Calculated properties

In experiments on ZrSiS (P4/nmm), the density is 4.91 g/cm³ (tetragonal, directly measured density). With r2SCAN, we obtain for ZrSiS (zirconium silicon sulfide) (P4/nmm, no. 129) a crystal density of 4.90 g/cm3, a decomposition energy (negative if stable) of -101 meV atom⁻¹, a cohesive energy of 5.79 eV/atom and a D(EF) of 0.12 per eV per atom.